Calculated properties

| formula | system | method | remark | ground-state Bader charge of W [e] | Bader charge of W with the core hole (hole charge included) [e] | full span of initial-state W 4f7/2 XPS shifts within the set of like atoms (highest − lowest) [eV] |
|---|---|---|---|---|---|---|
| bare W(110) | surface W atom (bonded to 10 W, and to Cl of the adsorbate; level with the adsorbate-free surface's top heavy atom; one of 7 alike) beside the adsorbed product of the step MoOCl4 → MoOCl3* + Cl*, coverage 0.88 per nm² | r2SCAN on r2SCAN+rVV10 geometries | not fully relaxed in its magnetic state; the product may have lower forms | 0.13 | -0.42 | 0.30 |